First-principles data

LAK predicts that BaPbRu2O6 in P42/mcm has an electronic DOS in a window of about ±0.4 eV centered on the Fermi energy of 0.293 states/eV per atom, a spin polarisation of the electronic states near the Fermi level of -65.48 % and a largest on-site spin moment of 1.414 Bohr magnetons.
DFT (PBEsol) predicts that HfVO4 in P21212 has a V/N of 10.8 Å³/atom.
MACE-MPA-0 (machine-learned potential) gives CuTaS3 in Pnma (+1% equibiaxial strain in (001)) an E_strained − E_unstrained of 1.209 meV atom⁻¹ and a half-trace of the in-plane stress tensor (compression negative) of 0.939 GPa.
Tersoff (force field) predicts that SiGe in P63mc (-4.5% equibiaxial strain in (11-20)) has a V/N of 19.9 Å³/atom.
DFT (PBE) predicts that beta-NaS in P63/mmc (+1% biaxial strain in the (0001) plane) has an E_strained − E_unstrained of 0.971 meV atom⁻¹ and a half-trace of the in-plane stress tensor (compression negative) of 0.669 GPa.
DFT (PBEsol) gives Hf3N2O3 in Cmcm (-0.75% strain applied along the [100] axis) a V/N of 13.8 Å³/atom.
DFT (PBE) predicts that Ti4MoC5 in R-3m (+1% uniaxial strain along [0001]) has a V/N of 10.3 Å³/atom.
SevenNet-l3i5 (machine-learned potential) predicts that Mg3Sn2O5 in I4/mmm (remark: doubtful: it relaxed to a cell whose proportions differ from the given one's by over 8%) has a B0 of 33 GPa.
CHGNet 0.3.0 (machine-learned potential) gives L10 PdFe (remark: doubtful: it relaxed to a cell whose proportions differ from the given one's by over 8%) a V/N of 13.9 Å³/atom.
PET-OMAD-S+D3(BJ) (machine-learned potential) predicts that HfSSe in P3m1 ([1-100] axis strained by +1.5%, remaining dimensions unchanged) (remark: without LO-TO splitting) has a highest optical phonon frequency at Γ of 303 cm⁻¹.
DFT (PBE) gives a two-dimensional crystal of TaWTe4 a work function Φ of 4.89 eV.
PBE+D3(BJ) predicts that MoSeTe in P-3m1 has a calculated lowest direct bandgap of 1.279 eV.